Calculated properties

formula, symmetry, system, method, remark, result
PtSi4C4Sn, P3m1, "+1.5% (11-20) biaxial strain, out-of-plane dimension fixed", TM, doubtful: the cell isn't fully relaxed, density of states N(E) averaged over approximately E_F ± 0.2 eV 0.165 states/eV per atom; strain-induced change in total energy 7.783 meV atom⁻¹; average in-plane stress (σ_xx + σ_yy)/2 (tensile > 0) 6.589 GPa
BaSn2, Imma, -, MN15-L, -, density of states N(E) averaged over approximately E_F ± 0.2 eV 0.461 states/eV per atom
NbIr7, Fm-3m, -, HSE06, -, density of states N(E) averaged over approximately E_F ± 0.2 eV 0.642 states/eV per atom
Co3NCl2I, Pm, -, HSE06, -, density of states N(E) averaged over approximately E_F ± 0.2 eV 0.060 states/eV per atom; DOS spin polarization near E_F 98.93 %; maximum site-projected spin moment 2.276 μ_B